{"formula": "Ga₄Te₂SeS", "case": "two-dimensional crystal", "xc": "PBEsol", "remark": "doubtful", "CBM depth below vacuum [eV]": 4.0}
{"formula": "MoIrO₆ (molybdenum iridium oxide)", "sg": "P4/mmm, no. 123", "xc": "PBE", "lattice parameter along the a axis [Å]": 3.795, "unit-cell edge length c [Å]": 7.594, "calculated density [g/cm^3]": 5.833, "nearest-neighbor distance averaged over all atoms [Å]": 1.893, "distance from molybdenum to the closest atom in its first coordination shell [Å]": 1.886, "first-shell Mo bond distance (max.) [Å]": 1.897}